First-principles data

Formula  Symmetry  Case  Method  Surface formation energy [J/m2]
orthorhombic Y2P4O13  C222_1, no. 20  (100) surface, half a plane of O termination above 2 O (out of PO2), half a plane of Y2P2O4, P (out of PO2), half a plane of O and O  r²SCAN  0.70
MnGaSn  I4/mmm  (001) surface, ending in Sn over Ga  r²SCAN  0.76
monoclinic Sr2YIrO6  P2_1/c, no. 14  (010) surface, O termination above O and Sr  r²SCAN  1.38
monoclinic BiMgVO5  P2_1/c, no. 14  (10-1) surface, half a plane of O termination above half a plane of O, O, BiMg, O, V, 2 O, V, O, BiMg, O, 2 O, 2 O and O  r²SCAN  0.70
monoclinic Fe(SeO3)F  P2_1/c, no. 14  (001) surface, O termination above Se  r²SCAN+U  0.44
monoclinic LaY5S6  C2/m, no. 12  (10-1) surface, LaY5S6 termination above LaY5S6  r²SCAN  0.68
triclinic K2PdS8O26  P-1, no. 2  (-111) surface, half a plane of O termination above O  r²SCAN  0.09
cubic NdBi  Fm-3m, no. 225  (110) surface, half a plane of NdBi termination above NdBi  r²SCAN+rVV10  0.98
Pt5SnSi  P4/mmm  (001) surface, ending in half a plane of PtSn over 2 Pt  r²SCAN  1.73
orthorhombic Sb2Te2S  Pnma, no. 62  (110) surface, Te termination above Te, Sb and Sb  r²SCAN+rVV10  0.29
Ba2MgUO6  Fm-3m  (100) surface, ending in half a plane of Ba2O2 over MgUO4  r²SCAN  1.08
hexagonal Y5Tl3  P6_3/mcm, no. 193  (0001) surface, half a plane of Y termination above Y3Tl3  r²SCAN  1.02